Crystal; System; Method; Remark; Lattice thermal conductivity along the most conductive direction at 300 K from the Boltzmann transport equation with HSE06 [W/m-K]; Mean phonon thermal conductivity κph at 300 K for isotopically pure material (Boltzmann transport, HSE06) [W/m-K]; Lattice thermal conductivity along the a axis at 300 K from the Boltzmann transport equation with HSE06 [W/m-K]; Lattice thermal conductivity κb at 300 K from HSE06 BTE calculations [W/m-K]; Phonon thermal conductivity along c at 300 K from Boltzmann transport calculations with the HSE06 hybrid functional [W/m-K]
orthorhombic HoCrO3; temperature: 300; HSE06 hybrid DFT; without scattering by spins; 9.62; 9.11; 9.62; 8.62; 9.00